According to MACE-MPA-0 (machine-learned potential), As substituting for P in Sn3PO4F3 in R3 (1 in 4) has a ΔE_sub of 3.7 eV. According to HSEsol, the BaRh2Zn (11-20) surface in R-3m (d_slab = 6.6 Å) has an electronic density of states near the Fermi level (within about 0.2 eV) of 0.322 states/eV per atom. At the vdW-DF3-opt2 level, Al substituting for Ga in Zr3GaN2 in P63/mmc (1 in 6) shows an electronic density of states near the Fermi level (within about 0.4 eV) of 0.448 states/eV per atom. According to r²SCAN+D3(BJ)-ATM, the Sc_{Ca} defect in CaAl2O4 in P21/m (1 of 4 replaced) has a ΔE_sub of 1.7 eV. At the r2SCAN level, Pd3Se in Cmcm shows an electronic density of states near the Fermi level (within about 0.2 eV) of 0.342 states/eV per atom. According to HSE06, the Sc2Mn2CSi2 (100) surface in I4/mmm (d_slab = 9.4 Å) (remark: doubtful: it includes the strain energy of another functional's geometry) has a surface energy σ of 2.1 J/m2. According to r2SCAN, Ti5MnIr6 in P2/m (remark: not the ground state) has an isotropic aggregate V_P of 5.199 km s⁻¹, a transverse elastic wave velocity in the polycrystal of 2.695 km s⁻¹ and a Debye temperature from elastic constants of 366.2 K. At the r²SCAN50 level, the Te_{As} defect in Ga6N2P3As in P3m1 (1 of 4 replaced) (remark: doubtful: the k-mesh, or the interpolation on it, may be too coarse) shows a calculated widest DOS gap near the Fermi level E_F of 0.672 eV and a calculated HOMO-LUMO energy gap ΔE_HL of 0.000 eV. When NaNbO3 (Pbcm) is measured, the band gap is 3.4 eV (approximate typical value). At the HSE06 level, NaNbO3 in R3c shows a calculated band gap E_g of 4.3 eV. At the HSE06+D3(BJ) level, an isolated sheet of NbMo4SSe9 in Cm (1 ML) (remark: doubtful) shows a work function φ of 5.7 eV. At the HSE06 level, the Cd2ZnSeTe2 (010) surface in Cm (d_slab = 4.4 Å) shows an avg. NN distance r_NN of 2.536 Å, a slab thickness between the outermost nuclei of 2.905 Å and a closest atom–atom distance of 2.411 Å. According to DD-RSH-CAM, the neutral V_{In} defect in Sc3In2AlN6 in P-3m1 (calculated in a cell of 36 atoms) (remark: doubtful: the moment doesn't fit the electron count, so bands are partly filled on this k-mesh) has a calculated widest DOS gap near the Fermi level E_F of 2.512 eV, a calculated HOMO-LUMO energy gap ΔE_HL of 0.000 eV, a total magnetization of the cell of 0.778 μ_B and a highest spin moment of any atom of 0.163 μ_B. At the MS-PBEl level, the Ti2AlN (10-10) surface in P63/mmc (d_slab = 12.8 Å) (remark: doubtful: it includes the strain energy of another functional's geometry) shows a surface energy σ of 2.7 J/m2. At the PET-MAD-S 1.6+D3(BJ) (machine-learned potential) level, ordered In0.875Ga0.125Se in R3m shows a bulk modulus B of 30 GPa. According to PET-OMAD-S (machine-learned potential), the GaSiO3 (11-20) surface in P-31m (d_slab = 7.0 Å) has a surface energy σ of 1.2 J/m2. According to PBEsol, the Al_{Sn} defect in Pd9NiSn2 in P4/mmm (1 of 4 replaced) (remark: doubtful) has a unit-cell parameter a of 3.928 Å, a unit cell dimension c of 11.49 Å, an average nearest-neighbor distance at the 12-coordinate dopant site of 2.749 Å and a relative variation of the volume per atom of -1.465 %. At the PBEsol level, Sc3RuGa2AlZn2 in Amm2 shows an isotropic aggregate V_P of 5.196 km s⁻¹, a transverse elastic wave velocity in the polycrystal of 2.687 km s⁻¹ and a Debye temperature from elastic constants of 348.1 K. According to HSE06, the TaMo3 (100) surface in P4/nmm (d_slab = 9.5 Å) has a work function φ of 3.9 eV. At the HSE06 level, the neutral V_{Ni} defect (site 2 of 5) in ordered Ni2Ge0.75Si0.25 in Imm2 (36-site supercell, all Δμ = 0 relative to the elemental phases) (remark: doubtful: it includes the strain energy of another functional's geometry) shows a defect formation energy of 0.5 eV. According to MACE-MPA-0 (machine-learned potential), the P_{Ge} defect (site 5 of 5) in Ge13Si in R3 (1 of 52 replaced) has a ΔE_sub of 0.0 eV. According to r2SCAN, Cu substituting for Pd (site 3 of 4) in Pd9NiIn2 in P4/mmm (1 in 18) (remark: doubtful) has an electron spin polarization in an energy window around E_F of -28.05 %, a total magnetization of the cell of 3.93 μ_B and a highest spin moment of any atom of 1.005 μ_B. According to PBEsol, Y2ScGaN4 in C2/m has a mean atomic volume of 12 A^3/atom. According to r²SCAN+D3(BJ), the As_{P} defect (site 2 of 5) in SbP5 in Cm (1 of 30 replaced) has a unit-cell parameter a of 13.17 Å, a b lattice parameter of 3.510 Å, a unit cell dimension c of 5.667 Å, an average nearest-neighbor distance at the 3-coordinate dopant site of 2.398 Å and a relative variation of the volume per atom of 0.971 %. At the r2SCAN level, the Ag_{Zn} defect in Be2ZnTe3 in Cc (1 of 6 replaced) shows a unit-cell parameter a of 7.130 Å, a b lattice parameter of 12.34 Å, a unit cell dimension c of 7.109 Å, an average nearest-neighbor distance at the 4-coordinate dopant site of 2.716 Å and a relative variation of the volume per atom of 0.428 %.